- gas-phase reaction GaMe3 + HF → GaMe2F + CH4: r²SCAN-D4//PBE0-D3(BJ) molar enthalpy of reaction, Δ_rH_m, at 298 K -131.9 kJ mol⁻¹
- vacuum-separated Hf0.5Zr0.5O2 (111) slab containing 5 cation planes and constructed from the non-centrosymmetric orthorhombic structure (space group Pca2_1), polar axis c, Hf and Zr in alternate planes, at -3% biaxial strain, with 1 × (OH⁻ added on the positive face and H⁺ added on the negative face) per 43 Å² cell: r²SCAN+rVV10 (remark: not checked against measurements) layer-averaged bond length for cation layer 1 (layer 1 at the positive polar face) 2.120 angstrom, layer-averaged bond length for cation layer 2 (layer 1 at the positive polar face) 2.119 angstrom, layer-averaged bond length for cation layer 3 (layer 1 at the positive polar face) 2.117 angstrom, layer-averaged bond length for cation layer 4 (layer 1 at the positive polar face) 2.116 angstrom, layer-averaged bond length for cation layer 5 (layer 1 at the positive polar face) 2.099 angstrom
- zinc-blende GaP (space group F-43m), Cr on Ga's site: HSE06 shortest Cr–P bond length, q = -2 2.37 angstrom, Cr dopant offset from the lattice site at q = -2 0.04 angstrom
- the second transition state in the aqueous cleavage of the Hf-O bond of Hf(OH)3-OTi(OH)3 (a cluster model of doped or mixed HfO2) by HF2⁻, 3 further explicit waters, etchant at 1 mol/L, a path on which the metal first binds the new group; at this point: Hf-F forms: ωB97M-V/SMD//B3LYP-D4 Hf(central)–O(leaving) Wiberg index 0.69, IAO-derived charge of the hafnium center 1.80 e, IAO charge on the leaving O -0.77 e, Wiberg bond index of the forming Hf–F bond 0.07